Calculated properties

r2SCAN+rVV10 gives monoclinic Cr2KTe4 (space group P2_1/m) a crystallographic density D_x of 4.93 g/cm³, an energy relative to the most stable decomposition products of -5 meV atom⁻¹, a crystal binding energy relative to isolated atoms of 3.27 eV per atom and a density of states at the Fermi energy of 0.22 per eV per atom.
r2SCAN gives orthorhombic PtBaSi (space group Cmce) a volume of 26.7 Å³/atom.
r2SCAN gives Y6Al4Zr6N9 (space group P-3m1) a volume of 15.2 Å³/atom.
r2SCAN+U gives orthorhombic CrFeSr2O5 (space group Pmc2_1) a max. atomic moment of 3.69 Bohr magnetons, a saturation magnetisation μ_0M_s of 0.00 T and an energy of the lowest non-ferromagnetic order relative to the ferromagnetic state of -131 meV per magnetic atom.
r2SCAN+rVV10 gives monoclinic Be2Au4O8H3F3 (space group P2_1/m) a calculated bandgap energy of 1.70 eV.
r2SCAN+U gives tetragonal Al2Mn2BaK3O8 (space group P-4) a crystallographic density D_x of 3.74 g/cm³ and an energy relative to the most stable decomposition products of 74 meV atom⁻¹.
r2SCAN+U+rVV10 gives trigonal Re2TiNi2TeO14 (space group P-31c) a volume of 12.9 Å³/atom.
r2SCAN+D4 gives Sb14Te3 (space group P-3m1) an E_form of 0.01 eV per atom.
r2SCAN+rVV10 predicts that monoclinic LiB4N4 (space group C2/m) has a volume of 9.0 Å³/atom.
r2SCAN0 gives monoclinic NbTaZnO6 (space group C2/m) a volume of 11.3 Å³/atom.
r2SCAN+rVV10 predicts that tetragonal ThAu2Br4Cl2 (space group P4_2/mnm) has an E_form of -1.10 eV per atom.
r2SCAN+rVV10 gives orthorhombic In3RhMgTb (space group Pmma) a crystallographic density D_x of 8.17 g/cm³, an energy relative to the most stable decomposition products of -23 meV atom⁻¹ and a density of states at the Fermi energy of 0.31 per eV per atom.
r2SCAN predicts that the (10-14) surface of CaGdO2 (space group R-3m) has a workfunction of 2.91 eV.
r2SCAN+rVV10 predicts that orthorhombic Sn2LiNaN2 (space group Pmn2_1) has a volume of 16.4 Å³/atom.
r2SCAN+rVV10 predicts that cubic Sc3CSb (space group Pm-3m) has a B_0 of 109 GPa.
r2SCAN+U gives rhombohedral NiSrO3 (space group R-3m) a crystallographic density D_x of 5.58 g/cm³ and an energy relative to the most stable decomposition products of 63 meV atom⁻¹.
r2SCAN predicts that AlBO3 (space group P21/c) has a total magnetic moment per atom of 0.00 μB/atom.
r2SCAN predicts that tetragonal Al4InN5 (space group I-4) has a volume of 11.3 Å³/atom.
r2SCAN predicts that tetragonal Ti2Ba2Si2O (space group I4/mmm) has a volume of 26.0 Å³/atom.
r2SCAN+rVV10 gives trigonal RbB5C (space group P3_1) an E_form of -0.11 eV per atom.
r2SCAN gives hexagonal MoTaS3 (space group P6_322) a volume of 17.3 Å³/atom.
the study of a defect (r2SCAN, against HSE06's band edges) gives Ge at the As position (Ge_{As}) in hexagonal Al3GaAs4 (space group P6_3mc) a ΔH_f of the defect at E_F = E_VBM + E_g/2 in its most favorable growth limit of 0.65 eV.
r2SCAN gives Y2CO (space group I41/amd) a total magnetic moment per atom of 0.00 μB/atom.
r2SCAN predicts that orthorhombic InCdLiI4 (space group Pnma) has a B_0 of 13 GPa.
r2SCAN gives orthorhombic Re5WNb2N12 (space group Amm2) (rich: N) a surface energy of the most stable facet and termination in the N-rich limit of 0.73 J/m² and a Φ (lowest-energy face, lowest-energy termination, N-rich limit) of 7.44 eV.
r2SCAN+D4 predicts that PtGaTe3Cl (space group P-3m1) has a shear modulus of 16 GPa and a Young modulus of 40 GPa.
r2SCAN gives a neutral O vacancy (V_{O}) in hexagonal Pa7Cu3O19 (space group P6_3/m) a vacancy-induced change in total magnetic moment of 0.00 Bohr magnetons.
r2SCAN+rVV10 predicts that monoclinic NbZrSr2Rb4O7N (space group Pc) has an E_form of -2.46 eV per atom.
r2SCAN+rVV10 gives the (321) surface of Tl2InGaTe4 (space group I-42m) an E_surf of 0.38 J/m².
r2SCAN gives trigonal Ti3KN4 (space group P3m1) (remark: with most of the surface rearranged) an equilibrium crystal shape (ECS) elongation of 1, a flatness of the equilibrium crystal shape of 2.11, a surface area fraction of the dominant form on the equilibrium crystal shape of 52 %, an average surface energy γ_avg of the Wulff particle of 0.76 J/m², a formation energy of a 5 nm nanoparticle of -1.431 eV per atom and a sphericity of the Wulff shape of 0.77.
HSE06 (on a learned potential's structures, which DFT didn't relax again where its forces were small, with any size correction from that potential's own relaxations, and in HSE06's lattice) gives trigonal MnCoPbF6 (space group P312) (ion: F, by: vacancy, directions: 3) a HSE06 migration energy for three-dimensional vacancy-mediated F diffusion of 0.73 eV.
r2SCAN predicts that a neutral N vacancy (V_{N}) in hexagonal ScBe3N3 (space group P6_3/mmc) (N-rich limit) has a ΔE_f of 4.27 eV.